Computed values

With r2SCAN ΔSCF on r2SCAN+rVV10 geometries, we obtain for a surface Ga atom (bonded to 5 O, and to O of the adsorbate; 1.8 Å below the adsorbate-free surface's top heavy atom) beside intact adsorbed MeOH on hydroxylated β-Ga$_{2}$O$_{3}$(010) (5.8 terminal OH/nm², 5.8 bridging OH/nm²) (coverage 0.73 per nm²) (remark: its lab check passed, but had no case like this; its calibration, in a metal, may not carry over) a core-level Ga 2p3/2 binding energy (from the vacuum level of the adsorbate-free surface, calibrated to one measured line) of 1122.58 eV.
Calculations on I trapped at a vacancy of Ni in cubic NiAl (Pm-3m, no. 221) (I next to 8 Al and 6 Ni, including the vacancy's formation, I taken from HI with release of H2, removed Ni referred to the pure element) with PBEsol on rescaled r2SCAN geometries (remark: not checked against measurements) yield a solution energy (without zero-point energy) of 6.00 eV and a solution energy (with zero-point energy from r2SCAN) of 6.02 eV.
Calculations on adsorbed atomic N on the (110) surface of cubic W (Im-3m, no. 229) (unreconstructed, with the step along [1-11], on the vicinal (5 4 -1) surface with terraces 11.6 Å wide, one N per 8.2 Å of step, with N at the step, bonded to 2 W of the terrace and 1 W of the step's foot) with PBEsol yield a height above the unrelaxed step edge of -1.12 Å, an offset from the unrelaxed step edge towards the lower terrace of 3.09 Å and a shortest N-W distance of 1.96 Å.
With optB88-vdW//rev-vdW-DF2, we obtain for SiH$_{3}$SiH$_{2}$SiH$_{2}$* on acac-precovered NiSi(111) (mixed Ni–Si termination, 1.9 acac ligands/nm²) (1.54 nm² cell, acac: acetylacetonate) (remark: the same calculation in rev-vdW-DF2 missed its lab check on clean surfaces) a formation energy (against SiH4(g) and H2(g)) of -0.93 eV.
With HSE06-D3(BJ)//r2SCAN+rVV10, we obtain for the reaction MgCl2(NMe3)* + 2 H* (on O) → Mg vacancy holding 2 H + MgCl2(NMe3)(g) at a top Mg atom (originally bonded to 5 O) on MgO (100) surface, no adsorbates (1.41 nm² cell) (remark: not checked against measurements; a state may be metastable) a desorption energy of the etch product of 3.31 eV.
Calculations on a polar Pca2_1 HfO$_{2}$(001) slab between the Ti faces of two TiN(111) electrodes shorted together (8 cation planes thick, rock-salt TiN strained to fit the film, abrupt single-domain model, polarization counted from cubic fluorite, with 1 O added for each outermost cation at its top interface, polarized away from the top interface) with TASK on r2SCAN+rVV10 geometries (remark: the same calculation in HSE06 missed its lab check) yield an electron barrier (interface that the polarization points away from) of 2.00 eV, an electron barrier (interface that the polarization points toward) of 1.71 eV, a hole barrier (interface that the polarization points away from) of 3.82 eV and a hole barrier (interface that the polarization points toward) of 4.12 eV.
With PBEsol, we obtain for the band of the antisymmetric Hf-O stretch of O bonded to Hf and Si (mixed with the Si-O stretch of O bonded to Hf and Si; one mode per cell) at the reacting site after the step O-H* + O-HfCl3* → (O)2HfCl2* + HCl (earlier: HfCl4 binds at O-H and loses Cl as HCl) on OH/H-terminated Si(100)-(2×1) (one of each per dimer, all OH on the same side of the dimer row) (1.2 nm² cell) (remark: not checked against measurements; the product may have lower forms) an infrared intensity (per cell, field normal to the surface) of 0.1 km/mol.
Calculations on a gain peak (mostly the symmetric B-H stretch of BH2 bonded to B and N) in the infrared difference spectrum (after less before, reacting groups only, field normal to the surface, 20 cm-1 line width) of the step N-H* + B2H6 → N-B2H5* + H2 on β-Si3N4(0001) with 6.0 NH2 and 6.0 NH per nm² (1.5 nm² cell) with r2SCAN+rVV10 (remark: not checked against measurements; the product may have lower forms) yield an infrared intensity gained (per cell, as that of one line of the same height) of 16 km/mol.
Calculations on an O atom (bonded to 3 Ga at 1.86 to 1.87 Å) in amorphous In-Ga oxide (In:Ga = 1:5) (defect-free, quenched sample 3) with r2SCAN (remark: such values missed their lab check; a learned potential made the glass) yield a quadrupole coupling C_Q of ¹⁷O of 5.98 MHz and a field-gradient asymmetry η of 0.18.
With DD-r2SCAN, we obtain for an interstitial silver atom in corundum (Al$_{2}$O$_{3}$) (net spin 1 μB at charge +2 and 0 μB at charge +1) (remark: the same atoms are lower as another defect; such values missed their lab check) an emission width at 0 K (electron capture at charge +2) of 0.82 eV and an emission width at 0 K (hole capture at charge +1) of 0.74 eV.
With optB88-vdW//rev-vdW-DF2, we obtain for the dissociation step *CoH(PF$_{3}$)$_{3}$ → *CoH(PF$_{3}$)$_{2}$ + *PF$_{3}$ on the (110) facet of CoSi$_{2}$ terminated by both Co and Si (remark: the same calculation in rev-vdW-DF2 missed its lab check) an activation barrier from the adsorbed reactant of 0.73 eV.
With RPBE//rev-vdW-DF2, we obtain for the reaction NH$_{3}$* + Br* → NH$_{2}$* + HBr* on Mo(321) precovered with 6.3 Br per nm² (1.11 nm² cell) (remark: not checked against measurements; the layer rearranges into a higher form than its reference, and a lower one may exist) a reaction energy (each species adsorbed separately) of 0.95 eV.
With r2SCAN-D4/SMD//B3LYP-D4, we obtain for the aqueous reaction Si(CH3)2(OSiH3)(CH=CH2) + H2O → Si(OH)(CH3)2(CH=CH2) + SiH3(OH) (undissociated molecules at 1 mol/L in pure water, no explicit solvent) (remark: checked against only a few measurements) a Gibbs energy of reaction at 25 °C of 7.7 kJ/mol.
Calculations on F-segregated Ru(0001)/TiN(001) coincidence interface (one solute atom per 1.01 nm², matched at 16:11 surface cells, rotated by 4.3°, TiN strained by 3.1% and -0.2%) with RPBE (remark: the same calculation in r2SCAN missed its lab check; an idealized interface, with no sites tried inside the TiN) yield a Rice-Wang change in the work of separation per solute atom (negative if embrittling) (solute on the TiN fracture surface) of -2.78 eV.
Calculations on a Cl atom (bonded to 2 Zn of the surface) of reacted BCl3 (split into BCl2 (on O) and Cl (on Zn)) on fluorinated wurtzite ZnO(10-10) (F coverage 11.9 nm⁻²) (coverage 0.75 per nm²) with PBEsol ΔSCF on r2SCAN+rVV10 geometries (remark: not checked against measurements; the surface is metastable, as it has a lower form; other products may be lower) yield a core-level Cl 2p3/2 binding-energy shift (relative to Cl bonded to B in gaseous BCl3) of -1.23 eV.
With r2SCAN, we obtain for an O atom (bonded to 3 Ga; 3.33 Å from the defect) at interstitial H (charge -1; as H on metal; nearest metals Zn at 1.6 Å, Ga at 1.7 Å, Ga at 3.0 Å, Ga at 3.1 Å and Ga at 3.6 Å) in amorphous gallium-zinc oxide (5:1 Ga:Zn) (remark: such values missed their lab check; a learned potential made the glass; usually not the lowest form at this charge) a quadrupole coupling C_Q of ¹⁷O of 6.33 MHz and a field-gradient asymmetry η of 0.38.
Calculations on Ti substituting for Sc at the coincidence interface of Al3Sc(111) with Ti(0001) (one solute atom per 0.87 nm², matched at 1:4 surface cells, rotated by 0°, Ti strained by -1.6% and -1.6%) with r2SCAN (remark: this method missed its lab check; an idealized interface, with no sites tried inside the Ti; the conductor would break within itself first) yield a Rice-Wang change in the work of separation per solute atom (negative if embrittling) (solute on the Al3Sc fracture surface) of 0.11 eV and a change in the work of separation per area (solute on the Al3Sc fracture surface) of 0.02 J/m².
With PBEsol ΔSCF on r2SCAN+rVV10 geometries, we obtain for an F atom (bonded to S; one of 5 alike) of intact adsorbed SF6 on hydroxylated monoclinic ZrO2(-111), with 4.5 bridging OH per nm² (coverage 0.75 per nm²) (remark: not checked against measurements; less sure, as electrons probably drifted into a level that the hole pulls down) a core-level F 1s binding-energy shift (relative to F bonded to S in gaseous SF6) of -1.28 eV.
Calculations on vacancy-mediated niobium diffusion in cubic RuAl (Pm-3m, no. 221) (starting from Nb on Ru's site and a vacancy of Ru, whose lowest pair has Nb moved to Al's site) with r2SCAN yield a Bader charge of Nb (in the lowest state) of 1.18 e, a magnetic moment of Nb (in the lowest state) of 0 μB, a relaxation volume (in the lowest state) of 5.2 Å³, a shortest Nb-Ru distance (in the lowest state) of 2.52 Å and a shortest Nb-Al distance (in the lowest state) of 2.76 Å.
Calculations on the aqueous cleavage of the Si-O bond of SiF-O at a corner of the cube Si8O12, whose other corners bear H (a cluster model of SiO2) by HF2⁻ (3 further explicit waters, etchant at 1 mol/L, associative path) with PBE0-D3(BJ)/SMD//B3LYP-D4 (remark: this method missed its lab check) yield a Gibbs energy of the fourth transition state relative to the separated reactants (Si-O breaks, 25 °C) of 37.0 kJ/mol and a Gibbs energy of the product complex relative to the separated reactants (25 °C) of 15.4 kJ/mol.
Calculations on an interstitial hydrogen atom next to an yttrium-on-hafnium substitution in m-HfO$_{2}$ (charge +1, spin 1/2, about C1 symmetry, nucleus: O with 3 Hf at 2.04 to 2.16 Å, 2.71 Å from the atom with the most spin) with HSE06 yield a net p spin on the atom (in its PAW sphere) of 0.066 electrons.
With r2SCAN, we obtain for an H atom (neighbours Ga at 1.54 Å (which has 5 O); nearest O at 2.21 and 2.37 Å) at interstitial H (charge -1; as H on metal; nearest metals Ga at 1.5 Å, Ga at 2.5 Å, Ga at 2.7 Å, In at 2.9 Å and In at 3.2 Å) in amorphous In-Ga-Zn oxide (In:Ga:Zn = 2:3:1) (remark: such values missed their lab check, which had only other elements; a learned potential made the glass; usually not the lowest form at this charge) a quadrupole coupling C_Q of ²H of 0.079 MHz and a field-gradient asymmetry η of 0.05.
Calculations on a Ga atom (neighbours O at 1.80, 1.84 and 1.91 Å; H at 1.59 Å; nearest metal Ga at 3.02 Å; 1.59 Å from the defect) at an O vacancy with one H 3.4 Å away (charge -1; as H on metal; the missing O was bonded to 2 Ga and 2 Zn; the metals nearest to the vacant site are Zn at 1.3 Å, Zn at 1.6 Å, Ga at 2.3 Å, In at 2.8 Å and Ga at 3.2 Å) in amorphous InGaZnO$_{4}$ cooled from the melt at 3 K/ps with LAK on r2SCAN geometries (remark: such values missed their lab check; a learned potential made the glass; it may ionize in a larger cell; metals trap two of the electrons, and in HSE06 such forms are almost never as stable as charge +1) yield a quadrupole coupling C_Q of ⁷¹Ga of 20.4 MHz and a field-gradient asymmetry η of 0.47.
With r2SCAN, we obtain for O interstitial near the interface of SiO$_{2}$ on the (0001) and (000-1) faces of 4H-SiC, model 3 (1.0 Å into the amorphous SiO2 from interface 1, the Si face, (0001), of 4H-SiC against SiO2, bonded to 2 Si at charge 0, bonded to 2 Si at charge -2) (remark: one site in one model; one charge is only metastable; its rebonding leaves an atom further out short of a bond; the defect moves or rebonds away from this site; the same calculation in HSE06 missed its lab check) a transition level above valence band of 4H-SiC (0/-1) of 3.65 eV.
With RPBE//rev-vdW-DF2, we obtain for the reaction H2O* → OH* + H* on Ru(10-15) precovered with 5.9 C2H5 per nm² (1.35 nm² cell) (remark: the layer has a lower arrangement that the search missed; the search may have missed a lower arrangement of the layer; the reactant is unbound in this method, so this means little) an activation barrier from the adsorbed reactant of 1.04 eV.
Calculations on the reaction NH* + O* → OH* + N* on Si/Ti-terminated C54-TiSi2(131) (axes a < b < c) with optB88-vdW//rev-vdW-DF2 (remark: not checked against measurements) yield a reaction energy (each species adsorbed separately) of 0.85 eV.
With RPBE + harmonic transition-state theory on rescaled r2SCAN geometries and vibrations, we obtain for migration of the fluorine interstitial in hexagonal VN (P-6m2, no. 187) (on the way F takes a site of N and pushes that atom out, in the fastest direction, nearly isotropic, under 1 bar of F2, as if the solution stayed dilute and no compound formed) (remark: not checked against measurements; a lower path may have been missed) a log10 of the permeability in atoms/(m s) (100 °C) of -64.1, a log10 of the permeability in atoms/(m s) (400 °C) of -27.4 and a log10 of the permeability in atoms/(m s) (800 °C) of -10.4.
With PBEsol ΔSCF on r2SCAN+rVV10 geometries, we obtain for a surface O atom (bonded to Si, and to Al of the adsorbate; level with the adsorbate-free surface's top heavy atom) beside reacted Al(NMe2)3 (turned into C6H20AlN3 (with H2 from the slab, on O)) on hydroxylated α-quartz SiO$_{2}$(0001) (9.7 geminal OH/nm²) (coverage 0.70 per nm²) (remark: its lab check passed, but had no case like this; other products may be lower) a core-level O 1s binding energy (from the vacuum level of the adsorbate-free surface, calibrated to one measured line) of 537.18 eV and a core-level O 1s binding-energy shift (relative to the substrate's own line) of -0.80 eV.
Calculations on an ordered alloy with Ge on 1 of 16 Cu sites in Cu (Fm-3m) (neutral Cu15Ge cell of symmetry Im-3m) with r2SCAN yield a mean lattice constant a (of the host's cell) of 3.596 Å.
With r2SCAN, we obtain for an O atom (neighbours Zn at 1.96 Å (which has 4 O), In at 2.09 Å (5 O), In at 2.11 Å (7 O); 2.72 Å from the defect) at interstitial H (charge -1; as H on metal; nearest metals In at 1.8 Å, In at 1.9 Å, Zn at 2.7 Å, Zn at 3.0 Å and In at 3.2 Å) in amorphous oxide with a metal composition of In:Ga:Zn = 2:1:1 (remark: not checked against measurements; a learned potential made the glass; usually not the lowest form at this charge; without the cell's charged background, about 0.2 eV higher per unit of positive charge; with the core hole its sign may differ) an initial-state O 1s binding-energy shift (relative to its element's mean in the defect-free film) of -0.80 eV and an initial-state O 1s binding-energy shift (relative to the same atom without the defect) of -0.42 eV.
Calculations on CHCCHO adsorbed on Rh(100) with rev-vdW-DF2 (remark: this method missed its lab check) yield an adsorption energy (negative if bound) of -4.06 eV and a formation energy (against CH4(g), H2O(g) and H2(g)) of 2.87 eV.
Calculations on the oxygen vacancy next to a silicon-on-germanium substitution in argutite (GeO$_{2}$) (charge +1, spin 1/2, about C2v symmetry, nucleus: Ge with 6 O at 1.88 to 1.93 Å, 3.41 Å from the atom with the most spin) with PBEsol on HSE06 geometries (remark: this charge is never the stable one; the isotropic part lacks core polarization) yield an isotropic ⁷³Ge hyperfine coupling a of -50.8 MHz and an axial ⁷³Ge hyperfine coupling b (A∥ = a + 2b) of -1.33 MHz.